Calculated properties

SevenNet-0 (machine-learned potential) gives Ga4AlN5 (Imm2) a formation energy per atom of -0.71 eV atom⁻¹. PBEsol gives Pt2Al3 (P-3m1) a DOS within ~0.2 eV of E_F of 0.177 states/eV per atom.